Relaxed structures from a DFT study of one impact of a neutral 5 eV O atom on a rearranged form of amorphous Si3N4 with NH2 and NH; incident along the normal, aimed at a point 0.1 Å from the highest Si atom, on a line that passes 0.60 Å from H 0.7 Å above the top and 0.66 Å from N at the top

They can include metastable forms, forms that only their symmetry keeps from distorting, and reference structures, such as a clean host or a free molecule. Many lattices were held, and may come from another functional. Learned potentials proposed many of the starting structures, and made any amorphous part.

A slab after an impact (56 H, 92 N, 1 O and 62 Si atoms), relaxed in r2SCAN with the first 54 atoms held:
211
Lattice="-10.1355 10.8538 0 -11.3213 -10.8538 0 0 0 24.2" pbc="T T F"
H -9.133 -6.306 2
H -8.54 4.547 2
H -11.556 -6.593 2.169
H -15.703 2.331 2.18
H -4.975 2.331 2.18
H -10.963 4.261 2.169
H -18.052 -3.519 2.398
H -7.324 -3.519 2.398
H -15.069 -2.802 2.417
H -4.34 -2.802 2.417
H -17.973 2.948 2.589
H -7.245 2.948 2.589
H -15.792 -0.397 2.727
H -5.063 -0.397 2.727
H -16.229 4.859 2.786
H -5.5 4.859 2.786
Si -10.314 -6.276 2.898
Si -9.721 4.578 2.898
H -9.366 -2.286 3.009
H -8.773 8.568 3.009
H -11.715 -9.051 3.179
H -11.122 1.802 3.179
N -7.587 -3.935 3.282
N -6.995 6.919 3.282
N -13.239 -4.598 3.483
H -19.083 -0.472 3.474
H -8.355 -0.472 3.474
Si -16.265 1.868 3.478
Si -5.536 1.868 3.478
N -17.746 2.662 3.536
N -7.018 2.662 3.536
N -12.646 6.255 3.483
H -10.863 -1.938 3.608
N -15.983 0.144 3.553
N -5.254 0.144 3.553
H -12.725 0.884 3.606
H -1.996 0.884 3.606
H -10.27 8.916 3.608
N -10.362 -4.662 3.706
Si -14.621 -3.364 3.714
Si -3.893 -3.364 3.714
N -9.769 6.191 3.706
N -13.318 0.096 3.828
N -2.59 0.096 3.828
Si -6.53 -5.104 3.882
Si -9.091 -3.468 3.867
Si -5.938 5.75 3.882
Si -8.498 7.385 3.867
N -11.715 -2.3 4.019
N -11.122 8.554 4.019
N -10.128 -7.307 4.276
N -9.535 3.546 4.276
N -18.792 -0.411 4.433
N -8.064 -0.411 4.433
Si -11.82 -4.001 4.265
Si -11.227 6.857 4.27
Si -11.434 -8.46 4.534
N -15.877 -4.251 4.532
Si -10.865 2.412 4.531
N -5.161 -4.236 4.551
Si -14.773 0.461 4.66
Si -4.044 0.461 4.662
N -12.931 -7.551 4.797
Si -8.441 -7.423 4.783
Si -13.313 -5.84 4.814
N -14.251 -2.098 4.789
N -3.524 -2.103 4.795
Si -12.765 -1.193 4.808
Si -2.034 -1.19 4.816
N -15.08 2.163 4.793
N -4.349 2.156 4.8
N -12.349 3.347 4.785
Si -7.849 3.425 4.787
Si -12.737 5.05 4.837
N -7.475 -5.981 5.088
N -6.851 4.849 5.087
N -10.823 -9.772 5.596
N -8.974 -3.022 5.567
Si -18.515 -1.612 5.633
Si -7.874 -1.602 5.64
Si -19.228 0.773 5.63
Si -8.564 0.776 5.618
N -10.284 1.079 5.59
N -8.31 7.825 5.558
N -12.214 -4.883 5.716
Si -13.87 3.031 5.676
Si -3.131 3.001 5.695
N -11.658 6.025 5.742
N -14.698 -6.136 5.86
N -14.126 4.745 5.886
N -7.727 2.238 6.01
N -18.424 2.256 6.012
N -16.994 -2.194 6.08
N -6.335 -2.152 6.052
Si -15.327 -1.847 6.126
Si -4.654 -1.84 6.08
Si -15.523 -4.641 6.206
Si -4.842 -4.622 6.241
N -15.024 -0.13 6.296
N -4.307 -0.142 6.298
N -12.441 -0.484 6.413
N -1.704 -0.461 6.413
Si -7.385 -5.757 6.808
N -8.161 -0.363 6.84
N -18.687 -0.343 6.819
Si -6.722 5.051 6.805
Si -10.932 0.118 6.996
Si -0.18 0.129 6.961
Si -9.411 -3.817 7.129
N -14.793 -3.236 7.056
N -4.179 -3.19 7.093
N -13.3 2.142 7.065
N -2.586 2.107 7.111
Si -8.716 7.005 7.103
N -16.93 -4.603 7.227
N -6.276 -4.558 7.247
Si -13.673 0.422 7.214
N -9.005 -5.528 7.322
Si -2.967 0.375 7.263
N -8.341 5.293 7.303
Si -12.058 -5.208 7.37
Si -11.449 5.714 7.403
N -6.049 3.683 7.536
Si -6.673 -2.908 7.635
H -5.5 0.915 7.604
H -16.112 1.065 7.634
Si -17.85 2.447 7.643
Si -7.143 2.418 7.641
N -16.816 3.757 7.556
N -11.502 -6.83 7.705
Si -17.309 -2.954 7.667
N -10.905 4.086 7.734
N -9.733 9.569 7.716
N -11.01 -3.917 7.818
N -10.302 6.939 7.78
N -10.549 -1.3 7.9
Si -12.529 -8.205 8.142
Si -11.943 2.7 8.127
N -8.34 -2.889 8.164
N -7.643 7.917 8.162
N -11.488 -9.593 8.3
Si -17.766 -0.216 8.289
Si -7.236 -0.238 8.328
N -6.25 1.124 8.282
N -16.883 1.214 8.299
N -10.921 1.298 8.286
H -5.463 3.871 8.343
Si -9.903 -6.644 8.385
N -13.411 -5.067 8.413
H -16.238 3.96 8.365
Si -9.28 4.246 8.388
N -12.81 5.918 8.455
N -9.108 -8.169 8.631
Si -14.202 -3.591 8.621
N -16.766 -1.592 8.617
N -8.519 2.699 8.645
Si -13.504 7.456 8.598
Si -10.671 8.407 8.57
Si -11.449 -2.525 8.718
N -6.258 -1.612 8.709
H -5.293 -1.316 8.818
N -12.271 8.624 8.801
Si -19.839 -1.582 8.911
N -3.35 0.076 8.934
N -13.965 0.196 8.893
H -13.604 -5.889 8.999
Si -9.265 -1.609 9.002
H -13.055 5.091 9.011
N -13.09 -2.388 9.186
H -14.602 0.921 9.228
Si -10.023 -9.511 9.318
H -3.958 0.806 9.308
Si -9.494 1.411 9.343
N -19.11 -0.093 9.395
N -8.552 -0.095 9.434
N -13.263 -7.719 9.636
H -16.523 -1.716 9.601
N -12.701 3.2 9.603
N -15.502 -3.808 9.776
Si -3.034 -1.309 9.926
N -10.136 -6.087 10.017
N -4.092 -2.71 10.027
N -9.429 4.873 10.003
N -9.679 8.623 9.985
H -10.631 -5.204 10.11
N -10.361 -2.36 10.093
Si -13.556 -0.972 10.055
H -2.548 2.442 10.067
H -13.223 2.474 10.088
H -9.822 5.81 10.061
H -12.587 -7.407 10.333
H -5.051 -2.748 10.345
H -12.023 3.586 10.261
H -8.555 4.859 10.526
H -9.29 -6.052 10.583
H -15.188 -4.22 10.663
H -10.106 -3.112 10.722
H -9.495 7.932 10.702
N -10.498 -9.202 10.938
N -9.912 1.9 10.915
O -14.83 -1.356 11.034
H -11.478 -0.779 11.075
N -12.38 -0.275 11.12
H -9.882 2.9 11.096
H -10.571 -8.219 11.192
N -2.569 -0.739 11.448
H -10.7 1.455 11.379
H -1.859 -0.013 11.49
H -20.075 1.159 11.628
H -14.848 -0.874 11.873
H -2.457 -1.4 12.208
